Calculated properties

r2SCAN predicts that In(Ga)–Zn(Ga) in alpha-gallium(III) nitride (charge -1) (remark: such values missed their lab check) has an initial-state N 1s core-level binding energy shift relative to the pristine crystal for an atom 1.3 Å from the defect center of -0.97 eV, an initial-state N 1s core-level binding energy shift relative to the pristine crystal for an atom 2.3 Å from the defect center of -0.52 eV, an initial-state N 1s core-level binding energy shift relative to the pristine crystal for an atom 2.5 Å from the defect center of -0.83 eV, an initial-state N 1s core-level binding energy shift relative to the pristine crystal for an atom 2.6 Å from the defect center of -0.82 eV, a mean initial-state N 1s binding energy shift of 2 atoms at 3.3 Å from the defect centre, relative to the pristine crystal of -0.47 eV and an initial-state N 1s core-level binding energy shift relative to the pristine crystal for an atom 3.4 Å from the defect center of -0.88 eV.